Computed values

| Formula | Case | Functional | ⁶⁹Ga nuclear quadrupole coupling eQV_zz/h [MHz] | Asymmetry parameter of the electric-field-gradient (EFG) tensor | Integrated spin magnetization in the atom's Voronoi volume [electrons] | Atomic s spin population ρ_s (PAW sphere) [electrons] | N_p↑ − N_p↓ in the atom's PAW sphere [electrons] | d-projected spin magnetization within the atom's PAW sphere [electrons] |
|---|---|---|---|---|---|---|---|---|
| GaN | phosphorus replacing nitrogen (PN), charge +1, spin 1/2, about C1 symmetry, nucleus: Ga with 3 N at 1.91 to 1.93 Å and 1 P at 2.25 Å, 2.25 Å from the atom with the most spin | HSE | 23.2 | 0.44 | 0.022 | -0.004 | 0.012 | 0.011 |